First-principles data

Task: estimate the PBEsol result for RbAgInCl₆ (C2).
Answer: computed band gap 0.0 eV

Q: What does HISS give for a LiBeN(001) slab (P2₁/c) (11.8 Å thick)?
A: The computed band gap is 3.1 eV.

Task: estimate the PBEsol+DMFT result for an atomically thin sheet of monoclinic VTe₂ (1-layer).
Answer: computed band gap 0.0 eV

Task: estimate the HISS result for a Sc₃Rh₄Zn(101̄0) slab (R3̄m) (5.1 Å thick).
Answer: computed band gap 0.0 eV

Task: estimate the HSE06 result for a hexagonal C40 TiSi₂(0001) slab (6.5 Å thick).
Answer: computed band gap 0.0 eV
As measured, bulk TiSi2 (face-centred orthorhombic, Fddd) has a band gap of 0 eV (a metal, no gap).

Q: What does OFR2 give for Ta₃V (Fm3̄m)?
A: The computed band gap is 0.0 eV.

Task: estimate the r2SCAN result for MnRh₆Al₅ (Cmmm).
Answer: computed band gap 0.0 eV

Q: What does HSE06+D3 give for In3GaTe3Se (Pm)?
A: The computed band gap is 0.8 eV.

Task: estimate the optB88-vdW result for a TiVN(112̄0) slab (P3m1) (7.2 Å thick).
Answer: computed band gap 0.0 eV

Q: What does PBEsol give for SrPb₂TeSe₂ (Imm2)?
A: The computed band gap is 1.0 eV.

Q: What does rVV10 give for an atomically thin sheet of Hf₃TaSe₈ (P2/m) (1-layer)?
A: The computed band gap is 0.0 eV.

Task: estimate the PBEsol result for the (110) surface of Ti2TaSn (P4/mmm) (4.8 Å film).
Answer: computed band gap 0.0 eV